Within DFT-r2SCAN, Hg$_{In}$ in InN [F$\bar{4}$3m] (1 in 16) is found to have a lattice constant a of 5.010 Å, a mean distance from the doped site to its 4 nearest neighbours of 2.287 Å and a change in volume per atom of 0.618 %. Sb$_{Sn}$ in HfPd$_{9}$Sn$_{2}$ [P4/mmm] (1 in 4) was studied in DFT-r2SCAN, where its lattice constant a equals 3.997 Å, its lattice constant c equals 12.00 Å, its mean distance from the doped site to its 12 nearest neighbours equals 2.841 Å and its change in volume per atom equals 0.162 %. Sn$_{Ta}$ (site 2 of 2) in 4Hb-TaS$_{2}$ [P6$_{3}$/mmc] (1 in 12) was studied in r²SCAN+D3(BJ), where its lattice constant a equals 3.366 Å, its lattice constant c equals 23.87 Å, its mean distance from the doped site to its 6 nearest neighbours equals 2.614 Å and its change in volume per atom equals 2.005 %. Within DFT-r2SCAN, YScNb2Ge2 [P4mm] is found to have a lattice constant a of 3.978 Å and a lattice constant c of 7.644 Å. Al$_{Ge}$ (4-fold site) in Sr$_{2}$ScIr$_{4}$Ge$_{3}$ [P$\bar{4}$m2] (1 in 12) was studied in DFT-r2SCAN, where its lattice constant a equals 4.203 Å, its lattice constant c equals 10.95 Å, its mean distance from the doped site to its 4 nearest neighbours equals 2.702 Å and its change in volume per atom equals 0.041 %. Within DFT-HSE06, monoclinic wolframite ScNbO$_{4}$ is found to have a lattice constant a of 4.807 Å, a lattice constant b of 5.679 Å, a lattice constant c of 5.083 Å, a density of 4.833 g/cm³, a mean distance to the nearest neighbour of 1.935 Å and a β of the conventional cell of 91.17 °. Mo$_{Pd}$ in PdNiGe [P4/nmm] (12.5% Mo) was studied in DFT-r2SCAN, where its lattice constant a equals 3.604 Å, its lattice constant c equals 6.242 Å, its mean distance from the doped site to its 13 nearest neighbours equals 2.844 Å and its change in volume per atom equals 0.145 %. Ti$_{2}$NbRu$_{6}$Al$_{3}$ [P$\bar{3}$m1] was studied in DFT-r2SCAN, where its lattice constant a equals 4.304 Å and its lattice constant c equals 10.54 Å.